Calculated properties

When substitutional H on the P site in gallium(III) phosphide (charge +2, H relaxed off the site) is calculated with GGA-PBEsol, the distance from H to Ga (the nearest Ga among the neighbors of H and of its starting site) is 1.66 Å and the distance from H to Ga (the 2nd to 4th nearest Ga among the neighbors of H and of its starting site) is 3.03 Å.

We ran GGA-PBEsol on a H interstitial defect in gallium(III) arsenide (charge -1) (remark: from a small supercell, whose images affect the defect strongly) and found that its distance from H to Ga (the nearest Ga) is 1.71 Å, its stretching force constant between H and Ga (the nearest Ga) is 5.0 eV/Å², its distance from H to Ga (the 2nd to 4th nearest Ga) is 2.46 Å, its stretching force constant between H and Ga (the 2nd to 4th nearest Ga) is -0.5 eV/Å², its distance from H to As (the 3 nearest As) is 2.88 Å and its stretching force constant between H and As (the 3 nearest As) is 0.5 eV/Å².